Simulation summary

Crystal; Space group; System; Method; Result
SrCaIrRh₃; R3m, no. 160; +3% biaxial strain in the (11-20) plane; PBEsol+DMFT; "largest long-lived d-shell local moment in the paramagnetic state 0.147 μ_B; max. d-shell μ_inst 1.190 μ_B; effective mass enhancement 1.185"
3R-MoS₂; R3m, no. 160; +2.25% shear strain between [11-20] and [0001]; PBEsol+DMFT; "largest long-lived d-shell local moment in the paramagnetic state 0.000 μ_B; max. d-shell μ_inst 1.718 μ_B"
SrCoS₂; P4/nmm, no. 129; -; PBEsol+DMFT; "largest long-lived d-shell local moment in the paramagnetic state 0.621 μ_B; max. d-shell μ_inst 1.544 μ_B; effective mass enhancement 1.918"
Ir₂Co₃; I4/mmm, no. 139; -; PBEsol+DMFT; "largest long-lived d-shell local moment in the paramagnetic state 1.110 μ_B; max. d-shell μ_inst 1.703 μ_B; effective mass enhancement 2.381"
NiAs-type CrS; P6₃/mmc, no. 194; on the lattice of NbS; PBEsol+DMFT; "largest long-lived d-shell local moment in the paramagnetic state 3.680 μ_B; max. d-shell μ_inst 3.862 μ_B"
Pd6CoAl2; Fmmm; +2% biaxial strain in the (001) plane; PBEsol+DMFT; "largest long-lived d-shell local moment in the paramagnetic state 1.851 μ_B; max. d-shell μ_inst 1.959 μ_B"
TiMnRu2; P4/mmm; -; PBEsol+DMFT; "largest long-lived d-shell local moment in the paramagnetic state 3.142 μ_B; max. d-shell μ_inst 3.411 μ_B"
GeNbF₆; Fm-3m, no. 225; -; PBEsol+DMFT; "largest long-lived d-shell local moment in the paramagnetic state 0.925 μ_B; max. d-shell μ_inst 1.340 μ_B"